compound & case & functional & remark & result \\
\hline
clean (110)-oriented NiAl surface & surface Ni atom (bonded to 6 Al and 4 Ni, and to C of the adsorbate; level with the adsorbate-free surface's top heavy atom) beside reacted COS (split into CO (on Ni) and S (on Al and Ni)), θ = 1.08 nm⁻² & r2SCAN ΔSCF on r2SCAN+rVV10 geometries & its lab check passed, but had no case like this; other products may be lower & core-level Ni 2p3/2 binding energy (from the Fermi level, calibrated to one measured line) 853.78 eV; core-level Ni 2p3/2 binding-energy shift (relative to the substrate's own line) 0.90 eV; initial-state part of the Ni 2p3/2 shift (relative to the substrate's own line) 0.97 eV; final-state (screening) part of the Ni 2p3/2 shift (relative to the substrate's own line) -0.07 eV \\
clean (010)-oriented NiSi surface (Pnma convention, b shorter than a and c) & surface Ni atom (bonded to H and 4 Si, and to Ge of the adsorbate; 0.1 Å above the adsorbate-free surface's top heavy atom) beside reacted GeH4 (split into GeH3 (on Ni and Si) and H (on Si)), θ = 0.89 nm⁻² & r2SCAN ΔSCF on r2SCAN+rVV10 geometries & its lab check passed, but had no case like this; the thin slab distorts; the surface is metastable, as it has a lower form; its calibration, in a metal, may not carry over; other products may be lower & core-level Ni 2p3/2 binding energy (from the Fermi level, calibrated to one measured line) 853.20 eV \\